AlCuTe2 (space group I-42d), -0.8% uniaxial strain along [100]
functional: r2SCAN meta-GGA
volume: 27.3 Å³ per atom

ZnHg2SeTe2 (space group P3m1), at 6 GPa
functional: r²SCAN+D3(BJ)
volume: 27.6 Å³ per atom